Mg2Ir5B2As in P4/mbm
functional: r2SCAN
mean atomic volume: 13.1 Å³ per atom

CsZnBrCl3 in P1
functional: r2SCAN
mean atomic volume: 35.7 Å³ per atom

La3Au4Si4 in Immm
functional: r2SCAN
ρ: 9.20 g/cm^3
energy above the convex hull of competing phases: -10 meV/atom
cohesive energy per atom: 4.86 eV/atom
DOS at the Fermi level: 0.36 per eV per atom

FeGe3O7(OH) in Pm
functional: r2SCAN
K0: 210 GPa

VCuZn2Ga2 in P4/nmm
functional: r2SCAN
formation energy per atom: -0.15 eV/atom

LuIr4B4 in P42/nmc
functional: r2SCAN
magnetic moment per atom: 0.00 μ_B/atom

sodium hexafluoroferrate (Na3FeF6) in P21/c
functional: r2SCAN
maximal altermagnetic spin-splitting energy: 0.02 eV
average altermagnetic spin splitting: 0.006 eV
energy by which the lowest altermagnetic ordering is favored over its best non-AM competitor: 0.0 meV per magnetic atom

La4O5Se2 in C2/m
functional: G0W0@r2SCAN (with r2SCAN's spin-orbit coupling added)
calculated lowest direct energy gap at the G0W0 level including spin–orbit interaction: 2.34 eV
calculated difference between the direct and fundamental band gaps (G0W0+SOC): 0.13 eV

LiPb2O2Cl in Cm
functional: LDA
ρ: 6.86 g/cm^3

Sc3B5C in P-62m
functional: r2SCAN+rVV10
K0: 211 GPa

Cs2PdI6 in Fm-3m, gap: HSE06, wavelength: 589, thickness: 500
functional: r2SCAN with independent particles and HSE06's gap, where absorption reaches 1 per μm
remark: by direct transitions alone, 0.60 eV above the indirect gap
absorption onset (α = 1 μm⁻¹): 1.31 eV

Rb2Fe4O7 in P-31m
functional: r2SCAN+U
maximum atomic magnetic moment μ_max: 3.99 μB
saturation magnetization: 0.00 T
min(E_non-FM) − EFM: -258 meV per magnetic atom